According to PBE, rhombohedral lithium tantalum oxide (Li7TaO6) (space group R3) (+1.5% biaxial strain in the (0001) plane, other dimensions held) has a hole mass (harmonic mean over directions) of 1.202 m_e, an energy relative to the unstrained cell of 2.744 meV/atom and a mean in-plane stress, positive in tension of 2.982 GPa.
When ZnGeP2 (I-42d) is measured, the hole mass is 0.5 m_e (260 to 430 K, transport). At the WC level, chalcopyrite ZnGeP2 (space group I-42d) shows a hole mass (harmonic mean over directions) of 0.181 m_e.
At the r2SCAN level, monoclinic ordered In0.75Al0.25N (space group Pm) (+3% biaxial strain in the (001) plane, other dimensions held) shows a hole mass (harmonic mean over directions) of 0.225 m_e, an energy relative to the unstrained cell of 25.56 meV/atom and a mean in-plane stress, positive in tension of 9.342 GPa.
According to LDA, orthorhombic CGe2O6 (space group C222) (on the lattice of Si2CO6) (remark: doubtful) has a hole mass (harmonic mean over directions) of 2.151 m_e.
At the PBEsol level, perovskite BaS3Zr (space group Pnma) (+3% biaxial strain in the (010) plane, other dimensions held) (remark: doubtful) shows a hole mass (harmonic mean over directions) of 0.371 m_e and an energy relative to the unstrained cell of 22.44 meV/atom.
At the PBEsol level, rhombohedral ordered PbS0.5Te0.5 (space group R-3m) (remark: doubtful) shows a hole mass (harmonic mean over directions) of 0.105 m_e.
At the r2SCAN+rVV10 level, monoclinic ordered Sn0.5Ge0.25Si0.25O2 (space group Pm) (+0.5% biaxial strain in the (001) plane) shows a hole mass (harmonic mean over directions) of 1.570 m_e.
According to PBE, GeSiO4 (space group P63) (at 12 GPa) has a hole mass (harmonic mean over directions) of 1.925 m_e.
According to WC, trigonal scandium indium gallium nitride (ScInGaN3) (space group P3m1) has a hole mass (harmonic mean over directions) of 0.671 m_e.
At the PBEsol level, GaB3P4 (space group P-43m) (remark: doubtful: the gap is so narrow that the bands may be inverted) shows a hole mass (harmonic mean over directions) of 0.239 m_e.
According to PBEsol, trigonal magnesium cadmium zinc selenide (Mg2CdZn3Se6) (space group P3m1) (-1% biaxial strain in the (11-20) plane) has a hole mass (harmonic mean over directions) of 0.387 m_e, an energy relative to the unstrained cell of 1.463 meV/atom and a mean in-plane stress, positive in tension of -0.874 GPa.
According to GLLB-SC, monoclinic PbSSeSn (space group Pm) (-1% biaxial strain in the (001) plane) has a hole mass (harmonic mean over directions) of 0.587 m_e.